{"formula": "diamond cubic silicon", "sg": "Fd-3m", "case": "O–Te complex (O_i–Te_Si), total spin moment of 0 μB in the +2 charge state and 1 μB in the +1 charge state", "xc": "DD-r2SCAN", "remark": "such values missed their lab check", "Franck–Condon energy E_FC in final charge state +2, from the ground-state geometry of initial charge state +1 [eV]": 0.04, "Huang–Rhys factor S for relaxation in charge state +2 from the geometry of charge state +1": 1.7, "ħω_eff, charge state q = +2, along the +2/+1 configuration coordinate [meV]": 24, "Franck–Condon energy E_FC in final charge state +1, from the ground-state geometry of initial charge state +2 [eV]": 0.04, "Huang–Rhys factor S for relaxation in charge state +1 from the geometry of charge state +2": 1.7, "ħω_eff, charge state q = +1, along the +2/+1 configuration coordinate [meV]": 22}